Computed values

compound  space group  system  method  result
HfScIn  P4/nmm  -  r2SCAN+SOC  density of electronic states g(E) within roughly 0.2 eV on either side of the Fermi level 0.857 states/eV per atom
tetragonal Ru2Ge3  -  under biaxial strain of +3% in the (001) plane, other dimensions fixed  DFT-PBEsol  ΔE vs. the undeformed cell 34.96 meV atom⁻¹; mean in-plane normal stress in the tension-positive convention 11.55 GPa